First-principles data

Within r²SCAN, bismuth octaborate (Bi$_{2}$B$_{8}$O$_{15}$) [P-1] is found to have a formation energy of -2.35 eV/atom.

AsCoLi [P4/nmm] was studied in r2SCAN+rVV10, where its magnetic moment equals 0.00 Bohr magnetons per atom.

O$_{5}$SSc$_{4}$ [P-3m1] was studied in r²SCAN, where its formation energy equals -3.52 eV/atom.

The H interstitial ($\mathrm{H_{i}}$) in BiCa$_{5}$Pt$_{2}$ [I4/mcm] was studied in PBE, where its E$_{bind}$ (single H interstitial) equals 0.74 eV, its excess volume of the cell with one added H atom over the pristine cell equals -7.4 Å³ and its change in total cell magnetisation on addition of one hydrogen atom equals 0.00 μ_B.